Simulation summary

* OH-terminated amorphous InGaZnO4 (6.9 OH nm⁻²), surface Ga atom (bonded to H and 3 O; 0.9 Å below the adsorbate-free surface's top heavy atom) beside reacted trisilylamine (split into H8NSi3 (on O) and H (on Ga)), at a coverage of 0.86/nm²: r2SCAN ΔSCF on r2SCAN+rVV10 geometries (remark: its lab check passed, but had no case like this; one small patch, and a learned potential made the glass; the surface is metastable, as it has a lower form; other products may be lower) E_B(Ga 2p3/2) − E_B(substrate Ga 2p3/2) 0.24 eV, initial-state contribution to the Ga 2p3/2 core-level shift relative to the substrate peak -0.03 eV, ΔBE_final(Ga 2p3/2) vs. substrate peak 0.27 eV